Simulation summary

- HoRh2Ge2 (I4/mmm): DFT (r2SCAN) root mean square Fermi speed 0.46 ×10⁶ m/s, coupling weighted logarithmic mean phonon energy 16 meV, coupling weighted root mean square phonon energy 20 meV, lambda times mean square phonon energy 160 meV², phonon energy below which half of lambda lies 15 meV, highest phonon energy 36 meV
- Co3V2O8 (Cmc21): r2SCAN+U and HSE06 strongest infrared line 783 cm-1, strongest infrared line's intensity 2515 km/mol, total infrared intensity 11070 km/mol, highest polar longitudinal frequency 924 cm-1
- VOF (Pmn21): hybrid DFT (HSE06) electronic permittivity 4.13, refractive index 2.03, birefringence 0.169, reflectance below the gap 0.116, electronic polarisability 4.02 Å³ per formula unit
- BaLaCuTe2Se (Cmcm): r2SCAN + SOC (remark: The undoped crystal's own electrons and holes change the coefficient by 10 μV/K or more up to 10¹⁸ per cm³ at 900 K, and the second set's often at heavier doping and lower temperature too. Those values hang on the gap, and on giving electrons and holes the same relaxation time. r2SCAN usually makes a gap too narrow. HSE06 gives these bands a gap of 1.22 eV) undoped conductivity over relaxation time (600 K) 0.00049 ×10¹⁸ per Ω m s, undoped conductivity over relaxation time (900 K) 0.018 ×10¹⁸ per Ω m s
- La6Al2GeS14 (P3): DFT (r2SCAN) static dielectric constant 17
- fresnoite-type K2V3O8: r2SCAN+U net magnetic moment 0.1 μB/atom
- Ca(SCN)2·4H2O (P3221): DFT (r2SCAN) (remark: signs depend on the cell's orientation) second-harmonic coefficient (d11) 0.28 pm/V
- Mg2TeSe (Cm): r2SCAN+rVV10 and r2SCAN elastic constant (C11) 72.0 GPa, elastic constant (C12) 27.8 GPa, elastic constant (C13) 32.6 GPa, elastic constant (C22) 69.8 GPa, elastic constant (C23) 36.4 GPa, elastic constant (C33) 63.0 GPa
- LiCo2P3O10 (P21/m): r2SCAN+U and HSE06 electronic permittivity 2.83, ionic permittivity 4.42, refractive index 1.68, birefringence 0.017, reflectance below the gap 0.065, electronic polarisability 15.8 Å³ per formula unit
- Ca2RhTiO6 (P21/c), temperature: 300 K: DFT (r2SCAN) median free path (heat carriers) 37 nm, median speed (heat carriers) 4.0 km/s, median lifetime (heat carriers) 7.2 ps
- TiSe5 (Cmcm), holes in the valence band: HSE06 + SOC Seebeck coefficient at 600 K (doping 1e+18 per cm³) -18 μV/K, Seebeck coefficient at 600 K (doping 1e+19 per cm³) 97 μV/K, Seebeck coefficient at 600 K (doping 1e+20 per cm³) 73 μV/K
- ZnSn(BO3)2 (R-3), temperature: 600 K: DFT (r2SCAN) cubic forces at classical thermal displacements percent of harmonic 18, four phonon percent of heat carrying phonons scattering 14, tunnelling percent of conductivity 9